Computed values

Crystal	System	Method	Remark	Largest free energy barrier at 25 °C measured from the reactants or any preceding minimum [kJ/mol]	Decadic logarithm of the Eyring–Polanyi rate per bond in s⁻¹ at 25 °C with etchant at 1 mol dm⁻³
the aqueous cleavage of the Si-O bond of Si(OSiH3)F2-OSiH3 (a cluster model of SiO2) by OH⁻	no further explicit waters, etchant at 1 mol/L, associative path	DLPNO-CCSD(T)/CBS//B3LYP-D4 plus ωB97M-V/SMD solvation	this method missed its lab check; with so few waters the barrier may be far off	69.9	0.6